First-principles data

gaseous VBr3⁺ (doublet, cation of: vanadium tribromide) was studied in ωB97X-D3(BJ), where its distance from the vanadium centre to a ligand bromine atom equals 2.193 Å and its θ_Br-V-Br equals 119 degrees.